Compound & Space group & Theory & Remark & Magnetization M [μB/atom] \\
\hline
GdMg11Si12O36 & Pmm2 & r2SCAN0 & the magnetic order is undecided & 0.13 \\
Y6BiTe7I7 & R32 & r2SCAN+D4 & - & 0.00 \\
orthorhombic RbNbTeO6 & #46 & DFT-r2SCAN & - & 0.00 \\
GeSeS & P-1 & r2SCAN+D4 & - & 0.00 \\
triclinic Si39P2Se40S39 & #1 & vdW-DF3-opt2 & - & 0.00 \\
trigonal Sc3HfC2 & #156 & DFT-r2SCAN & the magnetic order is undecided & 0.16 \\
cubic Ba3Hf2Nb2O12 & #224 & DFT-HSE06 & - & 0.00 \\
SrMgSbBr & R-3m & r2SCAN+rVV10 & - & 0.00 \\
monoclinic Ag2CdGeSeS3 & #7 & DFT-r2SCAN & - & 0.00 \\
hexagonal W2Co3Ru3 & #187 & DFT-r2SCAN & - & 0.00 \\
Sr16CuHf15O45F3 & P1 & DFT-r2SCAN & - & 0.00 \\
triclinic Cd15PbGe8Si8P32 & #1 & r2SCANh & - & 0.00 \\